| Formula | Case | Theory | Remark | Result |
|---|---|---|---|---|
| HCl(ads) → Cl(ads) + H(ads) on Ir(111) with 6.8 Cl atoms per nm² preadsorbed | supercell area of 1.03 nm² | r2SCAN+rVV10//rev-vdW-DF2 | the same calculation in rev-vdW-DF2 missed its lab check on clean surfaces' barriers; an adsorbed state may be short-lived | activation barrier from the adsorbed reactant 0.02 eV |
| a single Ni adatom at a B step (with a triangular microfacet) of Ni(111) | - | RPBE | the same calculation in r2SCAN+rVV10 missed its lab check on barriers | hopping barrier on the upper terrace 0.105 eV; hopping barrier along the step's foot 0.362 eV; barrier for descending the step by a hop, from its upper edge 0.649 eV; Ehrlich-Schwoebel barrier by a hop (descent saddle less terrace saddle) 0.535 eV; barrier for descending the step by exchange, from its upper edge 0.269 eV; Ehrlich-Schwoebel barrier by exchange (descent saddle less terrace saddle) 0.155 eV |
| interstitial F at the Σ3 (112)[1-10] symmetric tilt grain boundary in fluorite CoSi2 | one solute per 1.04 nm² of boundary area | PBEsol | not checked against measurements; the fracture surfaces are metastable | Rice-Wang change in the work of separation per solute atom (negative if embrittling) (solute at its most stable site on either fracture surface) -2.16 eV |
| gaseous AlMe(OSiMe3) | name: methyl(trimethylsiloxo)aluminium | binary-encounter-Bethe (BEB) theory on Hartree-Fock orbitals with an ωB97M-V threshold | not checked against measurements | total electron-impact ionization cross section at 8 eV 0.208 Å²; total electron-impact ionization cross section at 10 eV 0.641 Å²; total electron-impact ionization cross section at 12 eV 1.16 Å²; total electron-impact ionization cross section at 15 eV 2.68 Å²; total electron-impact ionization cross section at 20 eV 7.20 Å²; total electron-impact ionization cross section at 30 eV 13.4 Å² |